{"compound": "CuAu-I ordered InGaAs2", "space_group": "P-4m2", "system": "Sn on In's site next to a vacancy of In, In and Ga in alternate (001) planes (the real alloy is mostly random), charge -2, atom: As with 2 Ga at 2.49 to 2.50 Å and 1 Sn at 2.61 Å, 2.2 Å from the defect", "method": "PBEsol ΔSCF on r²SCAN geometries", "remark": "such values missed their lab check; one k-point can split like atoms by about 0.3 eV", "core-level As 3d binding-energy shift (relative to the perfect crystal) [eV]": -0.48}
{"compound": "zinc-blende gallium(III) arsenide", "space_group": "F-43m", "system": "Ga_As-Te_As pair, charge -1, atom: As with 4 Ga at 2.43 to 2.48 Å, 4.0 Å from the defect", "method": "HSE06 ΔSCF on r²SCAN geometries", "remark": "such values missed their lab check; one k-point can split like atoms by about 0.3 eV", "core-level As 3d binding-energy shift (relative to the perfect crystal) [eV]": -0.41}